1. inverse perovskite Tm3InN(211) surface: r2SCAN specific surface energy 1.54 J/m2
2. PSe(001) surface (space group P21/c): r2SCAN+rVV10 specific surface energy 0.14 J/m2
3. Sr3GeN3(0001) surface (space group R-3): r2SCAN specific surface energy 0.70 J/m2
4. MnCo3Si4(10-11) surface (space group R3): r2SCAN specific surface energy 1.94 J/m2
5. orthorhombic-I hafnium oxide(101) surface (space group Pbca): r2SCAN specific surface energy 1.68 J/m2
6. ordered InAs0.5P0.5(001) surface (space group P-4m2): r2SCAN specific surface energy 0.85 J/m2
7. Gd2ZrO5(110) surface (space group Cmcm): r2SCAN specific surface energy 0.80 J/m2
8. Au2GeTe2S(100) surface (space group Cmc21): r2SCAN+rVV10 specific surface energy 0.20 J/m2
9. BaAl2Ge2(10-12) surface (space group P-3m1): r2SCAN specific surface energy 0.69 J/m2
10. La8Ir24ZnGa15(111) surface (space group Cmm2): r2SCAN specific surface energy 1.72 J/m2
11. VPt8(110) surface (space group I4/mmm): r2SCAN specific surface energy 1.87 J/m2
12. Cu2CdSnSe2S2(100) surface (space group C2): r2SCAN+rVV10 specific surface energy 0.44 J/m2